Calculated properties

monoclinic InAl₂As₂Sb [Pm, no. 6], Ti-on-In substitution (Ti_{In}) (next to 3 As and 1 Sb), substitution level 1/4 by PBEsol → energy of substitution 0.19 eV
MnSe [Amm2], As substituting for Se (5-fold site), 1 in 12 by PET-OMat-S (machine-learned potential) → energy of substitution 0.74 eV
γ'-MoC [P63/mmc], Ti substituting for Mo (site 1 of 2), 1 in 16 by PBEsol → energy of substitution 0.41 eV
L12 VCo₃, Al-on-vanadium substitution (Al_{V}), substitution level 1/8 by PBEsol → energy of substitution -0.05 eV
monoclinic NiPt [C2/m, no. 12], Zn-on-Ni substitution (Zn_{Ni}) (next to 4 Ni and 8 Pt), substitution level 1/16 by r2SCAN+rVV10 (remark: doubtful: it includes the strain energy of another functional's geometry) → energy of substitution -0.80 eV
tetragonal Ru₆CoAg [P4/mmm, no. 123], Cd-on-Ag substitution (Cd_{Ag}), substitution level 1/4 by r2SCAN → energy of substitution -0.22 eV
tetragonal MoNi₂Si₂ [P4/mbm, no. 127], As-on-Si substitution (As_{Si}), substitution level 1/12 by HSE06 → energy of substitution 1.34 eV
B11 TiAu, Hf-on-Au substitution (Hf_{Au}), substitution level 1/16 by PBEsol → energy of substitution 1.43 eV
trigonal Hf₄S₄Se₃Te [P3m1, no. 156], Cl-on-S substitution (Cl_{S}) (site 1 of 4), substitution level 1/12 by r2SCAN+D3(BJ) → energy of substitution 0.15 eV
ZrCuGe [P4/nmm], Ni substituting for Cu, 1 in 8 by r2SCAN+rVV10 → energy of substitution -0.37 eV
tetragonal PtAlO₄ [I4₁md, no. 109], F-on-O substitution (F_{O}) (next to 2 Al and 1 Pt), substitution level 1/16 by N12 (remark: doubtful: it includes the strain energy of another functional's geometry) → energy of substitution -1.78 eV
orthorhombic Ca₂SnO₄ [Pbam, no. 55], Bi-on-Ca substitution (Bi_{Ca}), substitution level 1/8 by vdW-DF (remark: doubtful: it includes the strain energy of another functional's geometry) → energy of substitution 6.29 eV
monoclinic Sc₈C₅ [C2/m, no. 12], Zr-on-Sc substitution (Zr_{Sc}) (site 2 of 3), substitution level 1/16 by HSE06 → energy of substitution -0.10 eV
orthorhombic LiB₆C [Amm2, no. 38], Be-on-Li substitution (Be_{Li}), substitution level 1/8 by r2SCAN+D3(BJ)-ATM → energy of substitution 2.64 eV
D019 Ti₃In [P6₃/mmc, no. 194], Ca-on-In substitution (Ca_{In}), substitution level 1/6 by PBEsol → energy of substitution 3.05 eV
BaIr2BP [I4mm], Al substituting for B, 1 in 5 by TM (remark: doubtful: it includes the strain energy of another functional's geometry) → energy of substitution -0.14 eV
tetragonal Ti₃B₂ [P4/mbm, no. 127], Zr-on-Ti substitution (Zr_{Ti}) (12-fold site), substitution level 1/18 by HSE06 → energy of substitution 0.94 eV
tetragonal Sc₅RhAg₄ [P4/mmm, no. 123], Ta-on-Sc substitution (Ta_{Sc}) (next to 8 Ag), substitution level 1/20 by r2SCAN+D3(BJ) (remark: doubtful: it includes the strain energy of another functional's geometry) → energy of substitution 2.26 eV
In2Al5As5Sb2 [Cm], Pb substituting for In (site 2 of 2), 1 in 6 by PBEsol (remark: doubtful) → energy of substitution 1.22 eV
Cu2ZnSnS4 [I-42m], Y substituting for Sn, 1 in 4 by PBEsol → energy of substitution -2.83 eV
La4Ni3Bi8 [P-4m2], Pb substituting for Bi (site 2 of 4), 1 in 16 by r2SCAN → energy of substitution 0.39 eV
Cd5Hg3Se4Te4 [Pm], Ga substituting for Hg (site 1 of 3), 1 in 6 by r2SCAN → energy of substitution -0.07 eV
tetragonal Ti₃RhZn₂ [P4mm, no. 99], Hg-on-Zn substitution (Hg_{Zn}) (next to 1 Rh, 9 Ti and 4 Zn), substitution level 1/8 by optB86b-vdW (remark: doubtful: it includes the strain energy of another functional's geometry) → energy of substitution 0.36 eV
stannite-type Cu₂HgSnTe₄, Zr-on-Hg substitution (Zr_{Hg}), substitution level 1/4 by PBEsol (remark: doubtful: it includes the strain energy of another functional's geometry) → energy of substitution -0.46 eV
Co3Ni5 [Cmmm], Al substituting for Ni (site 3 of 3), 1 in 20 by MACE-MPA-0 (machine-learned potential) → energy of substitution -0.94 eV
triclinic In₃N₂P [P1, no. 1], Si-on-N substitution (Si_{N}) (site 2 of 4), substitution level 1/16 by MACE-MPA-0 (machine-learned potential) → energy of substitution 1.13 eV
orthorhombic ScOF [Fddd, no. 70], Ti-on-Sc substitution (Ti_{Sc}), substitution level 1/8 by MACE-MPA-0 (machine-learned potential) → energy of substitution 1.98 eV
rhombohedral Y₃Sc₄N₇ [R3̄m, no. 166], Sr-on-Y substitution (Sr_{Y}) (site 1 of 2), substitution level 1/9 by r2SCAN+D3(BJ) → energy of substitution 3.97 eV
tetragonal NiGa₅ [I4/mcm, no. 140], Mn-on-Ni substitution (Mn_{Ni}), substitution level 1/4 by r2SCAN (remark: doubtful) → energy of substitution 1.20 eV
tetragonal Ti₃Mo₂Ni [P4/mmm, no. 123], Cr-on-Mo substitution (Cr_{Mo}), substitution level 1/8 by r2SCAN → energy of substitution 0.06 eV
cubic Co₃Al [Fm3̄m, no. 225], Ir-on-Co substitution (Ir_{Co}) (next to 4 Al and 4 Co), substitution level 1/24 by MACE-MPA-0 (machine-learned potential) → energy of substitution -0.34 eV
CdSiP2 [I-42d], Ti substituting for Cd, 1 in 10 by SevenNet-0 (machine-learned potential) → energy of substitution -0.91 eV